Simulation summary

crystal, symmetry, case, functional, remark, result
H-terminated Si0.5Ge0.5(100)-(2×1) with one H per dimer atom, -, "etch step (*Si)GeH3 + *Ge-H → *Si + *Ge + GeH4(g) (GeH4 leaving, with a neighbour's H; once the site has reacted with 2 H2), at the Ge that starts bonded to H at 1.53, H at 1.53, H at 1.54 and Si at 2.40 Å, whose 2.40 Å bond breaks, 1.22 nm² cell", transition-state theory on rev-vdW-DF2//r²SCAN+rVV10, r2SCAN+rVV10 missed its lab check on barriers; one random arrangement of the alloy, "barrier-crossing rate constant at 25 °C, expressed as log10(k/s⁻¹) -11.5; barrier-crossing rate constant at 250 °C, expressed as log10(k/s⁻¹) -0.6; barrier-crossing rate constant at 600 °C, expressed as log10(k/s⁻¹) 5.2"
MnCl2(10-14), -, "reaction Mn(PEt3)* + PEt3(g) → Mn(PEt3)2* at a top Mn atom (originally bonded to 5 Cl), 1.58 nm² cell", HSE06-D3(BJ)//r²SCAN+rVV10, not checked against measurements; a state may be metastable, reaction energy for uptake of the ligand -0.54 eV
HfC, Fm-3m, "Sn migration by the vacancy mechanism, on Hf's site, paired with a vacancy of Hf", optB86b-vdW on r²SCAN geometries, not checked against measurements; a lower resting form isn't counted, solute–vacancy binding energy (positive = attractive) 1.51 eV
wurtzite gallium nitride, P6_3mc, "Ru_Ga, charge 0, spin 1/2, about Cs symmetry, nucleus: Ga with 4 N at 1.93 to 1.96 Å, 6.39 Å from the atom with the most spin, mean of 2 alike", r²SCAN on HSE06 geometries, -, nuclear quadrupole coupling constant (NQCC) of gallium-69 3.75 MHz; atomic spin population (Voronoi partitioning) 0.002 electrons
clean Ge(111)-2×2 with adatoms, -, "reaction PCl3(g) → PCl2* + Cl* (dissociative adsorption; PCl2 goes to the Ge adatom and Cl to the Ge rest atom) at an adatom and the nearest rest atom (bare Ge and bare Ge), 1.66 nm² cell", transition-state theory on rev-vdW-DF2//r²SCAN+rVV10, r2SCAN+rVV10 missed its lab check on barriers; a barrierless path may exist, "common logarithm of the barrier-crossing frequency per free site, in s⁻¹, from the gas at 1 Torr and 300 °C -0.8; common logarithm of the barrier-crossing frequency per free site, in s⁻¹, from the gas at 1 Torr and 400 °C -0.5; common logarithm of the barrier-crossing frequency per free site, in s⁻¹, from the gas at 1 Torr and 500 °C -0.2; log k (base 10, s⁻¹) referenced to the adsorbed state, T = 300 °C 5.5; log k (base 10, s⁻¹) referenced to the adsorbed state, T = 400 °C 6.4; log k (base 10, s⁻¹) referenced to the adsorbed state, T = 500 °C 7.1"
rutile TiO2 with 1 W for Ti and 2 N for O in 16 formula units, -, "lowest arrangement found, stress-free, space group Fmm2, the ideal rutile cell's axes a ≤ b, single domain at 0 K and fixed strain", r²SCAN+rVV10 with PBEsol's Born charges and ε∞, "this method missed its lab check; a very soft mode makes the permittivity uncertain along one axis; functionals disagree over twofold along one direction; the cell is polar, so this may be a frozen ferroelectric's response; undoped rutile TiO2 comes out much too soft", minimum principal static relative permittivity 197; intermediate principal value of the static permittivity tensor 295; highest principal value of the static permittivity tensor 1540
defect complex of an oxygen vacancy and an added fluorine atom near the a-La2O3/a-SiO2 heterointerface, -, 1.8 Å into the amorphous La2O3 from interface 1, HISS, one site in one model; a metastable level in HSE06; the glass itself may hold the carrier; the same calculation in HSE06 missed its lab check, "E_t − E_v (0/-1), a-La2O3 4.89 eV"
reaction Cu(P(CH3)3)(acac)* → Cu(P(CH3)3)* + acac* on Al-terminated θ-CuAl2(001) precovered with 8.2 O per nm², -, "1.83 nm² cell, acac: acetylacetonate", rev-vdW-DF2, this method missed its lab check on clean surfaces' barriers; the layer has a lower arrangement that the search missed; the saddle has no imaginary mode on a rigid slab; the surface itself rearranges; counts from the reactant's rearranged layer; the search may have missed a lower arrangement of the layer; any barrier to entering the layer is left out; the saddle is mainly another motion than the bond's breaking, "E_a,app (from the gas-phase reactant) -3.54 eV"